First-principles data

r2SCAN meta-GGA predicts that Ru substituting for Ti at the coincidence interface of C54 TiSi2(001) with Ru(0001) (one impurity atom per 0.79 nm², supercell of 1:3 surface unit cells, 29.9° in-plane rotation, 2% and 1.4% strain applied to ruthenium, indexed with a < b < c) (remark: not checked against measurements; an idealized interface, with no sites tried inside the Ru) has a minimum segregation energy over all sites, relative to a substitutional site in bulk TiSi2 (negative if bound) of -0.38 eV.